When a rearranged form of bare β-Si3N4(0001), after replacing 2 N by 3 O at 1.3 places per nm² (in-plane supercell area: 1.50 nm2) is calculated with rev-vdW-DF2//r2SCAN+rVV10 (remark: a rebuilt layer, which a real surface needn't reach), the vacuum-level shift ΔE_vac from the unmodified surface, with the slab-interior potential as reference is 0.08 eV.

When Fe at an interstitial site (Fe_i) in ZrO2 [P42/nmc] (optimal growth conditions for doping, Fe at 0 eV on a chemical-potential scale where the pure element is 0) is calculated with r2SCAN with HSE06 band edges (remark: a lower state may be missing; not checked against measurements), the defect formation energy at mid-gap is 2.04 eV.

When a rhombohedrally stacked H-MoTe2 bilayer (AbA/BcB from bottom to top) (stacking listed bottom to top, anions in uppercase, under an out-of-plane electric field D/ε0, positive pointing up, fixed atomic positions) is calculated with rev-vdW-DF2 (remark: not checked against measurements), the theoretical Eg (E_ext = -2 V/nm) is 1.016 eV, the theoretical Eg (E_ext = -1 V/nm) is 1.022 eV, the theoretical Eg (E_ext = -0.4 V/nm) is 1.020 eV, the theoretical Eg (E_ext = 0 V/nm) is 1.014 eV, the theoretical Eg (E_ext = 0.4 V/nm) is 0.998 eV and the theoretical Eg (E_ext = 1 V/nm) is 0.971 eV.

We ran r2SCAN ΔSCF on r2SCAN+rVV10 geometries on a surface Mo atom (bonded to H and 10 Mo, and to Si of the adsorbate; 0.1 Å above the adsorbate-free surface's top heavy atom; one of 2 alike) beside intact adsorbed SiH3(NiPr2) on clean Mo(110) (θ = 0.89 nm⁻²) (remark: its lab check passed, but had no case like this; at best metastable, as a reacted form is lower) and found that its BE(Mo 3d5/2) relative to the Fermi edge with single-line experimental calibration is 227.64 eV, its Mo 3d5/2 core-level shift with respect to the substrate line is -0.26 eV, its ΔBE_initial(Mo 3d5/2) vs. substrate peak is -0.21 eV and its final-state contribution to the Mo 3d5/2 core-level shift relative to the substrate peak is -0.05 eV.

We ran r2SCAN with spin–orbit coupling on PdCd [P4/mmm] (remark: not checked against measurements) and found that its a-axis ρ₀λ figure of merit in the constant-mean-free-path approximation is 14.8 ×10⁻¹⁶ Ω m², its (ρ₀λ)_c, constant mean free path is 8.54 ×10⁻¹⁶ Ω m² and its (ρ₀λ)_avg, average over transport directions, constant mean free path is 11.9 ×10⁻¹⁶ Ω m².

We ran r2SCAN on an In atom (bonded to 5 O; 3.47 Å from the defect) at an O vacancy holding one H (charge -1; as H on metal; the missing O was bonded to 2 In and 1 Ga; nearest metals Ga at 1.8 Å, In at 2.2 Å, In at 2.2 Å, Ga at 3.4 Å and In at 3.5 Å) in a-In–Ga–Zn–O with cation ratio In:Ga:Zn = 2:3:1 (remark: not checked against measurements; a learned potential made the glass; it may ionize in a larger cell; metals trap two of the electrons, and in HSE06 such forms are almost never as stable as charge +1; includes a lasting rearrangement of the glass; without the cell's charged background, about 0.2 eV higher per unit of positive charge; with the core hole its sign may differ) and found that its initial-state ΔBE(In 1s) vs. the In mean in the defect-free film is 0.45 eV and its defect-induced initial-state shift in the In 1s binding energy of the same atom is 0.38 eV.

We ran HSE06 on r2SCAN geometries on an O atom (bonded to 2 In and 2 Zn at 1.92 to 2.19 Å) in a-In–Ga–Zn–O with cation ratio In:Ga:Zn = 3:1:2 (quenched, defect-free, sample ID 5) (remark: such values missed their lab check; a learned potential made the glass) and found that its C_Q(¹⁷O) is -2.88 MHz.

When an In atom (bonded to 6 O at 2.11 to 2.51 Å) in amorphous InGaZnO4 (cooled at 3 K/ps) (defect-free, quenched sample 5) is calculated with r2SCAN (remark: such values missed their lab check, which had only other elements; a learned potential made the glass), the ¹¹⁵In quadrupolar coupling constant C_Q is 265 MHz and the asymmetry parameter of the nuclear quadrupole interaction is 0.74.